{"formula": "Co3Si", "sg": "P6_3/mmc, #194", "case": "point defect Vac_Si⁰, in the silicon-rich limit", "xc": "DFT (r2SCAN)", "remark": "ends as Co on Si's site, 4.3 Å from a vacancy of Co", "change in net magnetic moment [Bohr magnetons]": 2.9}